At the DFT (r2SCAN) level, Zr3TlS (Cmcm) shows a density of 7.98 g/cm³, an energy above competing phases of 9 meV/atom, a cohesive energy of 5.29 eV/atom and a states at Fermi level of 0.65 per eV per atom.
According to RPBE, a Pt3Ge(101) slab (I4/mcm) has an adsorption energy of O by RPBE of 1.61 eV, an adsorption energy of CO by RPBE of -1.44 eV and an adsorption energy of O less that of CO by RPBE of 3.05 eV.